DFT results

At the r2SCAN meta-GGA level, YIr3B2 (space group P6/mmm) shows a field gradient Vzz (B) of -0.31 ×10²¹ V/m², a quadrupole coupling size (B) of 0.309 MHz and a highest NQR line (B) of 0.154 MHz.
At the r2SCAN meta-GGA level, La4RuIr2 (space group C2/m) shows a field gradient Vzz (Ir) of -32.4 ×10²¹ V/m² and a field gradient's asymmetry (Ir) of 0.64.
At the r2SCAN meta-GGA level, orthorhombic Hf<sub>2</sub>ZrIr<sub>3</sub> (space group Cmmm) shows a field gradient Vzz (Hf) of 5.08 ×10²¹ V/m², a field gradient's asymmetry (Hf) of 0.66, a quadrupole coupling size (Hf) of 414 MHz and a highest NQR line (Hf) of 84.6 MHz.
According to r2SCAN meta-GGA, Sc5PtZn4 (space group P4/mmm) has a field gradient Vzz (Pt) of -9.55 ×10²¹ V/m² and a field gradient's asymmetry (Pt) of 0.00.
At the r2SCAN meta-GGA level, monoclinic Ni<sub>2</sub>Au<sub>2</sub>Zn<sub>3</sub> (space group C2/m) shows a field gradient Vzz (Au) of 8.70 ×10²¹ V/m² and a field gradient's asymmetry (Au) of 0.01.
According to r2SCAN meta-GGA, CoNiPt (space group P21/m) has a field gradient Vzz (Pt) of -5.94 ×10²¹ V/m² and a field gradient's asymmetry (Pt) of 0.72.
According to r2SCAN meta-GGA, tetragonal Cs<sub>6</sub>Au<sub>4</sub>H (space group P4/mnc) has a field gradient Vzz (Au) of -15.3 ×10²¹ V/m², a field gradient's asymmetry (Au) of 0.49, a quadrupole coupling size (Au) of 202 MHz and a highest NQR line (Au) of 105 MHz.
According to r2SCAN meta-GGA, YbIr3B2 (space group P6/mmm) has a field gradient Vzz (Ir) of -4.95 ×10²¹ V/m², a field gradient's asymmetry (Ir) of 0.83, a quadrupole coupling size (Ir) of 97.7 MHz, a highest NQR line (Ir) of 54.1 MHz and a field gradient Vzz (B) of 0.13 ×10²¹ V/m².
According to r2SCAN meta-GGA, orthorhombic Ca<sub>2</sub>Ir<sub>2</sub>Pt (space group Immm) has a field gradient Vzz (Ir) of -19.3 ×10²¹ V/m² and a field gradient's asymmetry (Ir) of 0.12.
According to r2SCAN meta-GGA, BaPtGa3 (space group I4mm) has a field gradient Vzz (Pt) of -3.65 ×10²¹ V/m² and a field gradient's asymmetry (Pt) of 0.00.
According to r2SCAN meta-GGA, trigonal Ca<sub>3</sub>Au<sub>2</sub>Zn<sub>2</sub>P<sub>4</sub> (space group P-3m1) has a field gradient Vzz (Au) of 57.3 ×10²¹ V/m², a field gradient's asymmetry (Au) of 0.00, a quadrupole coupling size (Au) of 757 MHz and a highest NQR line (Au) of 379 MHz.
According to r2SCAN meta-GGA, orthorhombic AuF<sub>4</sub> (space group Fdd2) has a field gradient Vzz (Au) of 3.43 ×10²¹ V/m², a field gradient's asymmetry (Au) of 0.71, a quadrupole coupling size (Au) of 45.3 MHz and a highest NQR line (Au) of 24.5 MHz.
At the r2SCAN meta-GGA level, tetragonal Y<sub>2</sub>Ni<sub>4</sub>PtGe<sub>3</sub> (space group P-4m2) shows a field gradient Vzz (Pt) of -1.52 ×10²¹ V/m² and a field gradient's asymmetry (Pt) of 0.00.
According to r2SCAN meta-GGA, orthorhombic YIr<sub>2</sub>AlB (space group Cmcm) has a field gradient Vzz (Ir) of -20.1 ×10²¹ V/m², a field gradient's asymmetry (Ir) of 0.09, a quadrupole coupling size (Ir) of 397 MHz and a highest NQR line (Ir) of 199 MHz.
According to r2SCAN meta-GGA, monoclinic FeRh<sub>2</sub>Ir<sub>8</sub> (space group C2/m) has a field gradient Vzz (Fe) of 0.18 ×10²¹ V/m² and a field gradient's asymmetry (Fe) of 0.34.
According to r2SCAN meta-GGA, MnPtAuZn (space group I-4m2) has a field gradient Vzz (Pt) of -5.89 ×10²¹ V/m², a field gradient's asymmetry (Pt) of 0.33, a field gradient Vzz (Au) of -14.5 ×10²¹ V/m², a field gradient's asymmetry (Au) of 0.15, a quadrupole coupling size (Au) of 192 MHz and a highest NQR line (Au) of 96.4 MHz.
At the r2SCAN meta-GGA level, Ag14AuAl (space group Amm2) shows a field gradient Vzz (Au) of -3.65 ×10²¹ V/m², a field gradient's asymmetry (Au) of 0.03, a quadrupole coupling size (Au) of 48.3 MHz, a highest NQR line (Au) of 24.1 MHz and a field gradient's asymmetry (Al) of 0.08.
At the r²SCAN+rVV10 level, monoclinic Sr<sub>2</sub>Pt (space group C2/m) shows a field gradient Vzz (Pt) of -16.0 ×10²¹ V/m² and a field gradient's asymmetry (Pt) of 0.45.
At the r2SCAN meta-GGA level, LiLu2OsO6 (space group P21/c) shows a field gradient Vzz (Os) of 3.25 ×10²¹ V/m², a field gradient's asymmetry (Os) of 0.86, a quadrupole coupling size (Os) of 67.7 MHz and a highest NQR line (Os) of 37.7 MHz.
According to r2SCAN meta-GGA, hexagonal BaAgAu (space group P-6m2) has a field gradient Vzz (Au) of 24.4 ×10²¹ V/m², a field gradient's asymmetry (Au) of 0.00, a quadrupole coupling size (Au) of 323 MHz and a highest NQR line (Au) of 161 MHz.
At the r2SCAN meta-GGA level, tetragonal Rb<sub>2</sub>CuAuF<sub>6</sub> (space group I4/mmm) shows a field gradient Vzz (Au) of 10.4 ×10²¹ V/m², a field gradient's asymmetry (Au) of 0.31, a quadrupole coupling size (Au) of 137 MHz and a highest NQR line (Au) of 69.7 MHz.
According to r²SCAN+rVV10, monoclinic Fr<sub>2</sub>HgI<sub>2</sub>Cl<sub>2</sub> (space group P2<sub>1</sub>/m) has a field gradient Vzz (Hg) of -15.4 ×10²¹ V/m², a field gradient's asymmetry (Hg) of 0.56, a quadrupole coupling size (Hg) of 144 MHz and a highest NQR line (Hg) of 75.6 MHz.
At the r2SCAN meta-GGA level, hexagonal Cu<sub>3</sub>Au (space group P6<sub>3</sub>/mmc) shows a field gradient Vzz (Au) of 3.79 ×10²¹ V/m² and a field gradient's asymmetry (Au) of 0.00.
At the r2SCAN meta-GGA level, rhombohedral Au<sub>2</sub>GeSb (space group R-3m) shows a field gradient Vzz (Au) of 1.16 ×10²¹ V/m², a field gradient's asymmetry (Au) of 0.00, a quadrupole coupling size (Au) of 15.3 MHz and a highest NQR line (Au) of 7.64 MHz.
According to r2SCAN meta-GGA, η-AuSn<sub>4</sub> (space group Ccce) has a field gradient Vzz (Au) of 4.40 ×10²¹ V/m², a field gradient's asymmetry (Au) of 0.23, a quadrupole coupling size (Au) of 58.2 MHz and a highest NQR line (Au) of 29.4 MHz.
According to r2SCAN meta-GGA, trigonal ScMgAu<sub>2</sub>Zn<sub>2</sub> (space group P-3m1) has a field gradient Vzz (Au) of 29.4 ×10²¹ V/m², a field gradient's asymmetry (Au) of 0.00, a quadrupole coupling size (Au) of 389 MHz and a highest NQR line (Au) of 194 MHz.
At the r2SCAN meta-GGA level, Na2Hg(SO4)2 (space group C2/c) shows a field gradient Vzz (Hg) of 23.0 ×10²¹ V/m² and a field gradient's asymmetry (Hg) of 0.45.
At the r²SCAN+rVV10 level, monoclinic Ag<sub>2</sub>HgSnSe<sub>3</sub>S (space group Cm) shows a field gradient Vzz (Hg) of 14.5 ×10²¹ V/m², a field gradient's asymmetry (Hg) of 0.39, a quadrupole coupling size (Hg) of 136 MHz and a highest NQR line (Hg) of 69.5 MHz.
According to r2SCAN meta-GGA, orthorhombic CoPt<sub>3</sub> (space group Pmm2) has a field gradient Vzz (Co) of 1.25 ×10²¹ V/m², a field gradient's asymmetry (Co) of 0.31, a quadrupole coupling size (Co) of 12.7 MHz and a highest NQR line (Co) of 2.70 MHz.
At the r2SCAN meta-GGA level, tetragonal MgIr<sub>2</sub>O<sub>6</sub> (space group P4<sub>2</sub>/mnm) shows a field gradient Vzz (Ir) of -18.9 ×10²¹ V/m² and a field gradient's asymmetry (Ir) of 0.92.
According to r2SCAN meta-GGA, tetragonal YPt<sub>2</sub>Zn<sub>2</sub> (space group I4/mmm) has a field gradient Vzz (Pt) of -27.6 ×10²¹ V/m² and a field gradient's asymmetry (Pt) of 0.00.
At the r2SCAN meta-GGA level, orthorhombic RuIrGe<sub>2</sub> (space group Pmc2<sub>1</sub>) shows a field gradient Vzz (Ir) of 19.5 ×10²¹ V/m² and a field gradient's asymmetry (Ir) of 0.55.